Calculated properties

Si₀.₅Ge₀.₅(100)-(2 × 1) with singly H-capped dimer atoms and 0.8 × 10¹⁴ cm⁻² of H replaced by F, recoil ejection of SiF from the surface, single trajectory, E_recoil = 8.598 eV, SiF kicked collectively along the outward normal, 2 Si–Si + 1 Si–Ge bonds to the surface, Si depth 1.57 Å below the top atom, cell area 1.22 nm², 0 K by r²SCAN molecular dynamics -> mag. moment on the SiF (atomic spheres, 97.3 fs) 0.19 μ_B, mag. moment on the SiF (atomic spheres, 119.8 fs) 0.24 μ_B, mag. moment on the SiF (atomic spheres, 143.8 fs) 0.27 μ_B